Calculated properties

When Sr4Bi2O (I4mm) is calculated with DFT (LDA), the calculated lowest direct band-gap energy E_dir is 0.878 eV. When V2RhGa (P4/mmm) is calculated with MS-PBEl, the atomic volume is 13.5 Å³ per atom.